According to r2SCANh, Rh2WO6 (space group Pnma) has a net magnetic moment of 0.00 μB per atom.
According to derived from DFT (r2SCAN), monoclinic RbKAgO(NO<sub>3</sub>) (space group P2) has a band gap of the r2SCAN run from which G0W0 starts of 1.08 eV.
At the r2SCAN level, monoclinic TiGeO<sub>4</sub> (space group P2/c) shows a volume of 9.7 Å³ per atom.
According to r2SCAN, Ruddlesden-Popper Sr<sub>3</sub>Cr<sub>2</sub>O<sub>7</sub> (space group I4/mmm) has a shear modulus of 88 GPa and a Young's modulus of 223 GPa.